First-principles data

* Ta2MoGe2Si4(001) slab (space group C2, monoclinic), thickness t = 6.6 Å: hybrid DFT (HSE06) (remark: doubtful: it includes the strain energy of another functional's geometry) surface energy 2.2 J/m²
* SrAu3In3 (space group Pmmn, orthorhombic), V_Au^{0} (7-fold site), 28-atom supercell, elemental reference states: DFT (r2SCAN) (remark: doubtful) formation energy 1.4 eV
* PtPd5GeSi2 (space group Amm2), (010) surface, 16.7 Å film: HSE12s calculated band gap 0.0 eV
* Si2CGe(100) slab (space group C2, monoclinic), thickness t = 6.9 Å: DFT (PBEsol) surface energy 1.2 J/m²